| formula | symmetry | case | theory | remark | result |
|---|---|---|---|---|---|
| trigonal RbHgBiBr$_{6}$ (rubidium mercury bismuth bromide) | P312 | (11$\bar{2}$0) facet, 3.7 Å film | r2SCAN | - | surface energy 0.1 J/m² |
| hexagonal Ti$_{4}$CuGaN$_{2}$ (titanium copper gallium nitride) | P$\bar{6}$m2 | Cu$_\text{i}^{0}$ defect, 32-atom cell, from the pure elements | rMS-RPBEl | doubtful: it includes the strain energy of another functional's geometry | defect formation energy -0.1 eV |
| cubic intermetallic Ti$_{6}$PdBi | Pm$\bar{3}$ | Ge$_\text{Bi}$ defect, 1 in 4 | HSE06 | - | density of states within about 0.4 eV of the Fermi level 0.666 states/eV per atom |
| tetragonal intermetallic Hf$_{2}$Co$_{2}$Au | P4/mbm | (100) facet, 6.9 Å film | PET-OMat-S (machine-learned potential) | - | surface energy 1.8 J/m² |
| CaCr2B6 | Immm | - | MACE-MPA-0 (machine-learned potential) | - | bulk modulus 231 GPa |
| monoclinic Mg$_{2}$CdTe$_{3}$ (magnesium cadmium telluride) | Cc | (010) facet, 20.5 Å film | HISS | - | calculated smallest direct gap 3.135 eV |
| triclinic In$_{2}$Sb$_{2}$Se$_{3}$Te$_{3}$ | P1 | freestanding sheet, 1 layer | TM | doubtful | work function 5.3 eV |
| BaSr3S4 | P4/mmm | neutral S vacancy (next to 6 Sr), 32-atom cell, from the pure elements | r²SCAN+rVV10 | - | defect formation energy 5.5 eV |
| cubic intermetallic Fe$_{3}$Sn$_{7}$ | Im$\bar{3}$m | Sn$_\text{Fe}^{0}$ defect, 40-atom cell, Fe-rich | PET-OMat-S+D3(BJ) (machine-learned potential) | - | defect formation energy 1.9 eV |
| tetragonal intermetallic Hf$_{2}$Pt$_{3}$ | I4/mmm | (001) facet, 7.3 Å film | PBEsol | doubtful | density of states within about 0.2 eV of the Fermi level 0.852 states/eV per atom |
| tetragonal intermetallic NbRh$_{2}$Zn | I4/mmm | Nb$_\text{Zn}^{0}$ defect, 32-atom cell, from the pure elements | r²SCAN+SOC | doubtful: it includes the strain energy of another functional's geometry | defect formation energy 1.2 eV |
| rhombohedral intermetallic Sc$_{4}$RhPd$_{2}$In | R$\bar{3}$m | Au$_\text{Pd}$ defect, 1 in 8 | PBEsol | - | density of states within about 0.4 eV of the Fermi level 0.673 states/eV per atom |
| rhombohedral intermetallic Fe$_{6}$Co | R$\bar{3}$ | - | EAM (force field) | without LO-TO splitting | top optical phonon 293 cm⁻¹ |
| hexagonal TiBiSe$_{2}$ (titanium bismuth selenide) | P$\bar{6}$m2 | V$_\text{Bi}^{0}$ defect, 36-atom cell | LDA | - | density of states within about 0.4 eV of the Fermi level 0.665 states/eV per atom; spin polarisation near the Fermi level 5.13 %; largest spin moment on one atom 0.388 μB |
| Pd4Cd4Ag | Imm2 | - | MACE-MPA-0 (machine-learned potential) | - | bulk modulus 92 GPa |
| delafossite CuInO2 | R-3m | P substituting for O, 1 in 14 | MACE-MPA-0 (machine-learned potential) | - | substitution energy 4.0 eV |
| trigonal intermetallic Au$_{4}$Ag$_{5}$InSn$_{2}$ | P3m1 | Sn$_\text{In}^{0}$ defect, 48-atom cell, from the pure elements | r²SCAN+rVV10 | - | defect formation energy 0.3 eV |
| tetragonal ordered Sr$_{0.8}$Ca$_{0.2}$O | I4/m | - | r²SCAN+D3(BJ) | - | energy of formation -3.1 eV per atom |
| orthorhombic VRb$_{2}$Cl$_{3}$F | Immm | (100) facet, 10.5 Å film | PBEsol | not the ground state | surface energy 0.3 J/m² |
| rhombohedral Ba$_{3}$NiO$_{4}$ (barium nickel oxide) | R$\bar{3}$c | Cs$_\text{Ba}$ defect, 1 in 12 | WC | - | net spin moment of the cell 9 μB; largest spin moment on one atom 1.385 μB |
| monoclinic AlGa$_{4}$AsSb$_{4}$ | Cm | - | PET-OMat-S+D3(BJ) (machine-learned potential) | - | elastic Debye temperature 265.7 K |
| hafnium(IV) sulfide | - | Se$_\text{S}$ defect in a sheet, 1 in 24 | LDA | - | electron affinity 5.4 eV |
| monoclinic InSbS$_{2}$Se | P2$_{1}$/m | freestanding sheet, 1 layer | r²SCAN+D3(BJ)-ATM | - | ionization potential 6.0 eV |
| orthorhombic intermetallic Ir$_{3}$Zn | Imm2 | - | PET-OMat-S (machine-learned potential) | without LO-TO splitting | top optical phonon 218 cm⁻¹ |